compound & space group & system & theory & remark & result & experiment \\
\hline
ordered Cd$_{0.5}$Hg$_{0.5}$S & Pna2$_{1}$ & - & r2SCAN & - & hole mass (harmonic mean over directions) 0.247 m_e & - \\
BeGeN$_{2}$ & I$\bar{4}$2d & - & PBEsol & - & hole mass (harmonic mean over directions) 0.544 m_e; shear modulus (Hill average) 145.6 GPa; Young's modulus (Hill average) 352.3 GPa; elastic constant C11 319.5 GPa; elastic constant C12 141.1 GPa & - \\
C$_{6}$H$_{10}$Cl$_{4}$N$_{4}$Pt & P$\bar{1}$ & - & optB88-vdW & doubtful & hole mass (harmonic mean over directions) 5.692 m_e & - \\
BaPbHf$_{2}$O$_{6}$ & Pmm2 & - & mBJ & doubtful & hole mass (harmonic mean over directions) 1.832 m_e & - \\
Tl3WO3F3 & R3 & at 8 GPa & BEEF-vdW & - & hole mass (harmonic mean over directions) 1.768 m_e & - \\
OsTlBr6 & R-3m & +0.75% uniaxial strain along [11-20] & r2SCAN & - & hole mass (harmonic mean over directions) 1.415 m_e; largest spin moment on one atom 1.990 μB & - \\
HfSi$_{2}$O$_{6}$ & C222 & under an applied pressure of 5 GPa & r2SCAN & doubtful & hole mass (harmonic mean over directions) 1.778 m_e & - \\
Pb3ZrTi2O9 & Pm & +2.4% uniaxial strain along [001], other dimensions held & PBEsol & doubtful & hole mass (harmonic mean over directions) 0.539 m_e & - \\
zinc-blende BeTe & - & [110] axis strained uniaxially by -1.2% & PBEsol & - & hole mass (harmonic mean over directions) 0.282 m_e; energy relative to the unstrained cell 1.181 meV/atom; uniaxial stress, positive in tension -1.312 GPa & - \\
C$_{2}$H$_{2}$N$_{6}$O$_{4}$ & P2$_{1}$/c & under an applied pressure of 2 GPa & LDA & doubtful & hole mass (harmonic mean over directions) 5.689 m_e & - \\
N$_{3}$Cl & Cmc2$_{1}$ & under an applied pressure of 1 GPa & HSE06+D3 & doubtful & hole mass (harmonic mean over directions) 6.129 m_e & - \\
cubic antiperovskite Sr3SiO & Pm-3m & - & TASK & - & hole mass (harmonic mean over directions) 0.141 m_e & - \\
C$_{10}$H$_{10}$O$_{2}$S$_{2}$ & C2/c & under biaxial strain of +0.75% in the (010) plane & HSE06+D3 & doubtful & hole mass (harmonic mean over directions) 3.760 m_e & - \\
C$_{10}$Br$_{8}$ & P2$_{1}$/c & - & rVV10 & - & hole mass (harmonic mean over directions) 1.541 m_e; shear modulus (Hill average) 4.62 GPa; Young's modulus (Hill average) 12.51 GPa; Poisson's ratio (Hill average) 0.353 & - \\
Ge$_{2}$H$_{7}$N$_{3}$O$_{2}$ & P$\bar{1}$ & - & LDA & doubtful & hole mass (harmonic mean over directions) 2.802 m_e & - \\
In$_{2}$Si$_{2}$O$_{7}$ & P2$_{1}$/m & - & mBJ & doubtful & hole mass (harmonic mean over directions) 5.411 m_e & - \\
Y$_{2}$Si$_{2}$Se$_{7}$ & C2/m & - & r2SCAN & - & hole mass (harmonic mean over directions) 0.590 m_e; shear modulus (Hill average) 20.46 GPa; Young's modulus (Hill average) 53.60 GPa; Poisson's ratio (Hill average) 0.309; longitudinal speed of sound in a polycrystal 4.210 km/s & - \\
Y$_{2}$ZnSnO$_{6}$ & C2/m & - & r2SCAN & - & hole mass (harmonic mean over directions) 0.976 m_e & - \\
KAg$_{3}$ZrSe$_{2}$S$_{2}$ & Cmm2 & under biaxial strain of +1% in the (001) plane & PBEsol & - & hole mass (harmonic mean over directions) 0.712 m_e; energy relative to the unstrained cell 0.980 meV/atom; mean in-plane stress, positive in tension 0.666 GPa & - \\
NiAs-type MgTe & P63/mmc & +4.5% biaxial strain in the (0001) plane & LDA & - & hole mass (harmonic mean over directions) 0.203 m_e; energy relative to the unstrained cell 32.08 meV/atom; mean in-plane stress, positive in tension 4.203 GPa & - \\
4H-SiC & - & - & LDA & - & hole mass (harmonic mean over directions) 0.638 m_e & hole mass = 1 m_e (4H, 300 K) \\
MgBe$_{3}$Se$_{4}$ & P$\bar{4}$3m & under biaxial strain of -3% in the (001) plane & r2SCAN & - & hole mass (harmonic mean over directions) 0.454 m_e; energy relative to the unstrained cell 12.89 meV/atom; mean in-plane stress, positive in tension -3.658 GPa & - \\
Rb$_{2}$LaReN$_{4}$ & I$\bar{4}$ & - & r2SCAN & doubtful & hole mass (harmonic mean over directions) 2.526 m_e & - \\
Cs6TaNbPo8 & P-43m & - & SCAN & - & hole mass (harmonic mean over directions) 0.919 m_e & - \\